| compound | symmetry | method | result |
|---|---|---|---|
| cubic Ti5Cu3 | Im-3m | r2SCAN | formation energy 0.0 eV/atom |
| monoclinic TlCu3Se2 | C2/m | HISS | cell volume per atom 20 Å³/atom |
| ScRhCu4 | F-43m | HISS | cell volume per atom 13 Å³/atom |
| monoclinic Ti4Te3Se | C2 | r2SCAN | ⟨dNN⟩ (Ti site, 6-fold coordination) 2.751 Å |